Within DFT-r2SCAN, the (010) surface of Y8Zn2In [C2/m] (7.7 Å film) is found to have an electron work function of 3.2 eV. Within DFT-HSE06, a film, in (110) orientation, of MgRuGa (t ≈ 14 Å, outermost Ga atoms replaced with In) is found to have an electron work function of 4.3 eV. Within DFT-r2SCAN, the (112̄0) facet of Pd₂NiGe₄ [R3̄m, No. 166] (5.8 Å thick) is found to have an electron work function of 4.7 eV. Within DFT-HSE06, the (11-20) surface of Zr4AuGaN2 [P-6m2] (6.5 Å film) is found to have an electron work function of 3.0 eV. Within r2SCAN+D3(BJ)-ATM, the (101) surface of Y3CuZn2 [P4/mmm] (13.2 Å film) is found to have an electron work function of 3.5 eV. The (101̄0) facet of Ta₄W₂Mo₃ [P3̄m1, No. 164] (7.8 Å thick) was studied in DFT-PBEsol, where its electron work function equals 4.1 eV. Within DFT-PBEsol, the (110) facet of IrRh₄ [I4/m, No. 87] (8.5 Å thick) is found to have an electron work function of 4.7 eV. The (100) facet of Zr₂Co₂Sn [P4/mbm, No. 127] (10.6 Å thick) was studied in MGGAC, where its electron work function equals 3.5 eV. Within N12, the (112̄0) facet of SrMgPd₂ [R3̄m, No. 166] (6.8 Å thick) is found to have an electron work function of 3.2 eV. The (110) facet of TiRhCoZn [F4̄3m, No. 216] (4.2 Å thick) was studied in OFR2, where its electron work function equals 4.5 eV. Within mTASK, a film, in (110) orientation, of HfPd₂In (~10 Å thick) (remark: doubtful) is found to have an electron work function of 3.7 eV. The (110) facet of Au₅Cu [P4/mmm, No. 123] (6.1 Å thick) was studied in r2SCAN+SOC, where its electron work function equals 5.1 eV. Within BEEF-vdW, a film, in (100) orientation, of CuAl₈ (roughly 8 Å in thickness, corresponding to a {110} face of the cubic parent) is found to have an electron work function of 4.0 eV. The (110) facet of Co₂NiGa₃ [P4/mmm, No. 123] (5.9 Å thick) was studied in r2SCAN+rVV10, where its electron work function equals 4.9 eV. Within DFT-PBEsol, the (100) facet of RuRh₂Pt [I4̄m2, No. 119] (3.8 Å thick) is found to have an electron work function of 5.4 eV. Within r2SCAN+SOC, the (11-20) surface of Ta2Nb2CN3 [P-3m1] (7.7 Å film) is found to have an electron work function of 4.0 eV. Within r2SCAN+D3(BJ)+SOC, the (100) facet of BaCaSb [P4/nmm, No. 129] (9.9 Å thick) is found to have an electron work function of 2.7 eV. Within DFT-PBEsol, a film, in (112̄0) orientation, of Mg₂InN (thickness ≈ 8 Å, indices referred to the ordered cell, Al substituted for the outermost In) is found to have an electron work function of 3.9 eV. Within DFT-r2SCAN, the (001) facet of ZrTaO₄ [P2₁/c, No. 14] (7.9 Å thick) is found to have an electron work function of 3.3 eV. Within DFT (LDA), the (11-20) surface of SrNiCuSi [R3m] (8.1 Å film) is found to have an electron work function of 3.0 eV. The (110) facet of Fe₂CuAl₃ [P4/mmm, No. 123] (6.1 Å thick) was studied in DFT-HSE06 (remark: doubtful), where its electron work function equals 4.6 eV. Within DFT-PBEsol, the (001) surface of FeZn2 [I41/amd] (21.8 Å film) is found to have an electron work function of 4.6 eV. The (101) facet of HfTiSi [P4/nmm, No. 129] (9.9 Å thick) was studied in r2SCAN+SOC, where its electron work function equals 3.2 eV. The (101̄0) facet of Mn₅Rh [P6̄2m, No. 189] (3.8 Å thick) was studied in DFT-PBEsol (remark: doubtful: the cells may differ in a second way, such as a distortion that only some of them made, so their differences needn't come from the stated change), where its electron work function equals 3.7 eV. Within DFT-PBEsol, the (112̄0) facet of BaMgAgGa [R3m, No. 160] (7.0 Å thick) is found to have an electron work function of 3.5 eV. The (100) facet of Sc₄SiSe₃ [I4/mmm, No. 139] (10.8 Å thick) was studied in DFT-PBEsol, where its electron work function equals 3.4 eV. The (100) facet of Ba₂TaS₂Se₂ [I4/mmm, No. 139] (11.9 Å thick) was studied in r2SCAN+rVV10, where its electron work function equals 3.4 eV. Within DFT-PBEsol, the (110) facet of MnCo₃B₂ [Fmm2, No. 42] (5.4 Å thick) is found to have an electron work function of 4.6 eV. The (100) facet of Co₅NiAl₆ [P2/m, No. 10] (12.0 Å thick) was studied in DFT-PBEsol, where its electron work function equals 4.9 eV. Within WC, the (110) facet of MnAl₄ [I4/m, No. 87] (4.4 Å thick) is found to have an electron work function of 3.9 eV. Within DFT (LDA), the (100) facet of Ba₃IrO₇ [P4/mbm, No. 127] (11.6 Å thick) (remark: doubtful) is found to have an electron work function of 4.3 eV. Within GAM, the (100) facet of Ni₇Al [I4/mmm, No. 139] (8.7 Å thick) is found to have an electron work function of 4.6 eV.